## BeAlSiO3N in P63/m
r2SCAN results
K_0: 195 GPa

## Li9O4 in P-31m, no. 162
r2SCAN results
K_0: 73 GPa

## In3SbSe2 in I4/mmm
r2SCAN+rVV10 results
K_0: 60 GPa

## Zr2NbVZn in I4mm, no. 107
PBEsol results
K_0: 130 GPa

## CaPbSe2 in R-3m, no. 166
r2SCAN+rVV10 results
K_0: 54 GPa

## K2HfO3 in Cmc2_1, no. 36
r2SCAN results
K_0: 53 GPa

## KAu in P63/mmc
r2SCAN+rVV10 results
K_0: 26 GPa

## TiSn3O8 in Cmmm, no. 65
r2SCAN results
K_0: 214 GPa

## Au3Sn2Ge3As6 in I-43m, no. 217
r2SCAN results
K_0: 72 GPa

## Au2HgZn2 in I4/mmm
r2SCAN+rVV10 results
K_0: 94 GPa

## FeGa2N3 in Cmc2_1, no. 36
r2SCAN results
K_0: 190 GPa

## Mg2B2O5 in P-1
r2SCAN results
K_0: 129 GPa